DFT results

We ran r2SCAN+rVV10 on Pt4TiSSe9 in #156 (with the lattice vectors of Hf4TiSSe9) and found that its theoretical band gap Eg is 0.25 eV.
When ordered Mg0.5Cd0.5Se in #38 (+1% equibiaxial strain in (100), other strain components zero) is calculated with DFT (r2SCAN), the theoretical band gap Eg is 1.86 eV.
When ZrSn4S7Se3 in #156 is calculated with hybrid DFT (HSE06), the theoretical band gap Eg is 1.29 eV.
We ran DFT (r2SCAN) on AuSn4 in #88 and found that its theoretical band gap Eg is 0.00 eV.
We ran HSEsol on Ti2Ni4CdGa in #123 and found that its theoretical band gap Eg is 0.00 eV.
When Sb3Ga3N5As in P3m1 (at 3 GPa) is calculated with r2SCAN+D4, the theoretical band gap Eg is 0.00 eV.
We ran evGW0@r2SCAN on ordered Cd0.4Hg0.4Zn0.2Se0.6S0.4 in #8 (biaxially strained by -1% in the (100) plane) and found that its theoretical band gap Eg is 0.86 eV.
When LaAg4Al3 in #166 is calculated with SCAN, the theoretical band gap Eg is 0.00 eV.